Calculations on a Si atom (bonded to 4 O at 1.58 to 1.65 Å; 3.1 Å from the defect's centre; 4.7 Å into the amorphous SiO2 from the interface) at interstitial H (charge +1; 5.1 Å into the amorphous SiO2 from the interface) in a stack of SiO2 on Si(111) with PBEsol ΔSCF on HSE06 geometries (remark: atoms' shifts narrowly missed their lab check; one small model of the interface; the frozen core made Si's shifts 12% too large in test molecules) yield a core-level Si 2p binding-energy shift (relative to the same atom without the defect) of 0.72 eV, an initial-state part of the Si 2p shift (relative to the same atom without the defect) of 0.76 eV and a final-state (screening) part of the Si 2p shift (relative to the same atom without the defect) of -0.04 eV.